With PBEsol, we obtain for W₅Ti [Cmmm] a density of states within about 0.2 eV of the Fermi level of 0.483 states/eV per atom.

Calculations on ordered Ta₀.₂₅Nb₀.₇₅N [C2] (C2 ordering, 38% unlike pairs) with PBEsol yield a computed band gap of 0.0 eV.

Calculations on Ga2AlNP2 [Imm2] with PW91 yield a volume of 17 Å³ per atom.

Calculations on barium stannate (BaSnO₃) [I4/m] (lattice fixed to that of BaTiO₃) with PBE yield a hole mass (harmonic mean over directions) of 3.108 m_e.

With HSE06, we obtain for ordered LiTa₀.₅Nb₀.₅O₃ [R3] (applied [1-100]–[11-20] shear of +4.5%) a computed band gap of 4.9 eV.

With rVV10, we obtain for PtMo3Te8 [Pmm2] a lowest optical phonon at the zone centre (negative if imaginary) of 20.86 cm⁻¹.

With revPBE, we obtain for K₅NI₂ [P4/mmm] an energy of formation of -0.6 eV per atom.

With PBE, we obtain for GeSiS2Se2 [P1] (P1 order with 58% unlike pairs) (remark: doubtful) a hole mass (harmonic mean over directions) of 1.273 m_e.